{"formula": "Mg2GeSi2O8", "sg": "C2/m", "case": "neutral Mg vacancy, 26-atom cell, from the pure elements", "xc": "r2SCAN", "E_f [eV]": 9.08}
{"formula": "Ba2CdAsBi", "sg": "Cmc21", "case": "(1 1 0) face, 18.3 Å film", "xc": "PBEsol", "ionization energy [eV]": 2.66}
{"formula": "hexagonal Ga2S3", "sg": "P61", "experimental value": "Ga2S3 (Cc): band gap 3.4 eV", "xc": "WC", "theoretical maximum gap around the Fermi energy [eV]": 1.766, "theoretical occupied-unoccupied gap [eV]": 1.766}
{"formula": "alpha-TiAu", "case": "(1 0 0) face, 5.0 Å film", "xc": "HISS", "mean density of states in a window of roughly ±0.2 eV centred on EF [states/eV per atom]": 0.782}
{"formula": "Ca2CrNbO6", "sg": "P21/c", "case": "neutral vacant Nb site (Va_{Nb}), 40-atom cell", "xc": "r2SCAN+rVV10", "remark": "not the ground state", "net spin magnetisation per cell [μB]": 7, "largest atomic spin magnetic moment [μB]": 1.704}
{"formula": "XA-type Mn2FeAl", "case": "(1 1 0) face, 6.0 Å film", "xc": "PBEsol+DMFT", "largest screened d-shell local moment in the paramagnetic phase [μB]": 3.152, "largest equal-time local magnetic moment of any d shell [μB]": 3.385}
{"formula": "ordered Hf0.5Zr0.5Sb0.5As0.5", "sg": "P-3m1", "xc": "PBEsol", "mean density of states in a window of roughly ±0.2 eV centred on EF [states/eV per atom]": 0.250, "modulus of rigidity (Hill average) [GPa]": 62.65, "Young's modulus E in the Hill approximation [GPa]": 160.1, "elastic modulus C11 [GPa]": 167.0, "elastic modulus C12 [GPa]": 84.67, "elastic modulus C13 [GPa]": 98.25}
{"formula": "silver monochloride", "sg": "R3m", "case": "(11-20) face, 8.4 Å film", "xc": "PET-OMAD-S (machine-learned potential)", "γ_surf [J/m2]": 0.05}
{"formula": "Be3ZnTeS3", "sg": "R3m", "xc": "PBEsol", "ΔHf [eV atom⁻¹]": -0.76}
{"formula": "LaTiO3", "sg": "R-3c", "case": "neutral O vacancy, 30-atom cell", "xc": "HSE12s", "mean density of states in a window of roughly ±0.4 eV centred on EF [states/eV per atom]": 0.345}
{"formula": "HfPt2S6", "sg": "R-3", "xc": "rVV10", "minimum optical phonon frequency ω_min at the Γ point (imaginary modes negative) [cm^-1]": -38.40}
{"formula": "SrMgPdZn", "sg": "R3m", "xc": "r2SCAN", "mean density of states in a window of roughly ±0.4 eV centred on EF [states/eV per atom]": 0.474}
{"formula": "Ca4Ag3Bi8", "sg": "P-4m2", "case": "neutral vacant Ag site (Va_{Ag}) (site 3 of 3), 30-atom cell, from the pure elements", "xc": "BEEF-vdW", "remark": "doubtful: it includes the strain energy of another functional's geometry", "E_f [eV]": -0.11}
{"formula": "LuFeNO", "sg": "P4/mmm", "xc": "TM", "net magnetic moment μ [μB/atom]": 0.98}
{"formula": "CaZnSi", "sg": "P63/mmc", "xc": "MS-B86bl", "mean density of states in a window of roughly ±0.2 eV centred on EF [states/eV per atom]": 0.220}
{"formula": "VCu5Al2", "sg": "Pmmm", "case": "neutral Al on the Cu site (Al_{Cu}) (next to 8 Cu), 32-atom cell, from the pure elements", "xc": "HSE06", "remark": "doubtful: it includes the strain energy of another functional's geometry", "E_f [eV]": -0.12}
{"formula": "Bi2SO6", "sg": "C2/c", "xc": "PBEsol", "remark": "without LO-TO splitting", "highest Γ-point phonon frequency [cm^-1]": 1096}
{"formula": "KTaN2", "sg": "I-42d", "xc": "PBEsol", "θD from elastic constants [K]": 283.9}
{"formula": "FeSi-type ruthenium monosilicide", "sg": "P213", "case": "Fe dopant on a Si site (Fe_{Si}), 1 in 16", "xc": "PBEsol", "remark": "doubtful: the moment doesn't fit the electron count, so bands are partly filled on this k-mesh", "net spin magnetisation per cell [μB]": 3.76, "largest atomic spin magnetic moment [μB]": 2.761}
{"formula": "HfPt2S2Se4", "sg": "C2/m", "case": "nanosheet, 1 layer", "xc": "HISS+SOC", "EA [eV]": 4.29}
{"formula": "PtCu", "sg": "I41/amd", "case": "(0 0 1) face, 3.8 Å film", "xc": "TM", "E_vac − EF [eV]": 5.35}
{"formula": "ScAlGe", "sg": "I4/mmm", "case": "(0 0 1) face, 13.7 Å film", "xc": "LDA", "remark": "doubtful: it includes the strain energy of another functional's geometry", "γ_surf [J/m2]": 1.06}
{"formula": "Fe2Co5Ni2Pd3", "sg": "C2/m", "xc": "PBEsol", "mean nearest-neighbour (NN) distance of nickel for a coordination number of 12 [Å]": 2.529, "mean nearest-neighbour (NN) distance of palladium for a coordination number of 12 [Å]": 2.581}
{"formula": "Ta2WCu", "sg": "P4/mmm", "case": "(1 1 0) face, 6.9 Å film", "xc": "r2SCAN+SOC", "mean density of states in a window of roughly ±0.2 eV centred on EF [states/eV per atom]": 0.816}